Computed values

intermetallic MgPb in R-3m, #166 by DFT (PBEsol) (remark: doubtful) -> mean Fermi velocity 12.49 10⁵ m/s
L12 ScAl3, +0.75% biaxial strain in the (001) plane by PET-OMat-S (machine-learned potential) -> volume 17.5 Å³/atom
Cu2ZnSnS4 (copper zinc tin sulfide) in P4mm, #99 by DFT-LDA (remark: doubtful: the k-mesh, or the interpolation on it, may be too coarse) -> density of states within about 0.2 eV of the Fermi level 0.346 states/eV per atom
α-SnO in P4/nmm, +2.4% uniaxial strain along [001] by PBE+D3(BJ) -> mean transverse strain -0.167 %
PbMnI4 in R-3m, -0.5% biaxial strain in the (0001) plane by DFT-LDA -> calculated band gap 1.34 eV
Sn3Ta3C4Ge2 in P3m1, #156 by r2SCAN meta-GGA (remark: doubtful: it includes the strain energy of another functional's geometry) -> formation energy 0.49 eV/atom
ordered TlAl0.5Ga0.5S0.5Se1.5 in P3m1, #156 by PBE+D3(BJ) -> formation energy -0.36 eV/atom
ordered Hf0.25Zr0.75O2 in Pmm2, #25 by CHGNet 0.3.0 (machine-learned potential) -> volume 11.6 Å³/atom
1T-WTe2 in P-3m1 by rVV10 -> bulk modulus 39 GPa
Al2CS in P3m1, #156 by PBE+D3(BJ) -> formation energy -0.52 eV/atom
In3Al2N2Sb3 in Imm2 by DFT-LDA -> volume 22.8 Å³/atom
Na3V6N11 in P4bm, +2.4% biaxial strain in the (100) plane by r2SCAN meta-GGA -> hole mass (harmonic mean over directions) 1.754 m_e, energy relative to the unstrained cell 5.055 meV/atom, mean in-plane stress, positive in tension 2.459 GPa
Al2InN3 (aluminum indium nitride) in P-3m1, #164 by r2SCAN meta-GGA -> bulk modulus 239 GPa
intermetallic RhRu2Ag in P3m1, #156 by DFT (PBEsol) -> volume 14.2 Å³/atom
ordered Ba0.5Ca0.5ZrO3 in I-42m, #121, on the lattice of SrCaZr2O6 by MS2 -> electron effective mass 1.02 m_e
TiVO4 in Pmn21 by AM05 -> magnetic moment 0.16 μB/atom